Simulation summary

Calculations on an Al atom (bonded to 2 C and Cl, and to O of the surface) of intact adsorbed AlMe2Cl on AlN(10-10), with one OH on each top Al and one H on each top N (coverage 1.08 per nm²) with HSE06 ΔSCF on r2SCAN+rVV10 geometries (remark: not checked against measurements; the surface is metastable, as it has a lower form) yield a ΔBE(Al 2p3/2) vs. Al bonded to 2 C and Cl in AlMe2Cl(g) of -2.54 eV.
Calculations on a surface Al atom (bonded to 6 O; 0.7 Å below the adsorbate-free surface's top heavy atom) beside reacted SiMe2Cl2 (split into C2H6ClSi (on O) and Cl (on Al)) on Al2O3(0001) (α phase, clean surface) (0.73 nm⁻² coverage) with PBEsol ΔSCF on r2SCAN+rVV10 geometries (remark: its lab check passed, but had no case like this; other products may be lower) yield an Al 2p3/2 binding energy shift relative to the substrate peak of 0.06 eV.
With r2SCAN ΔSCF on r2SCAN+rVV10 geometries, we obtain for an Al atom (in C4H10AlO; bonded to O and C, and to 3 O of the surface) of the adsorbed product of the step O-H* + AlMe2(OiPr) → O-AlMe(OiPr)* + CH4 on hydroxylated β-Ga2O3(010), with 5.8 terminal OH and 5.8 bridging OH per nm² (coverage 0.73 per nm²) (remark: not checked against measurements; the product may have lower forms) an Al 2p3/2 core-level shift relative to Al bonded to O and 2 C in gas-phase AlMe2(OiPr) of -0.50 eV, an initial-state part of the Al 2p3/2 shift (relative to Al bonded to O and 2 C in gaseous AlMe2(OiPr)) of 0.63 eV and a final-state part of the Al 2p3/2 core-level shift relative to Al bonded to O and 2 C in gas-phase AlMe2(OiPr) of -1.13 eV.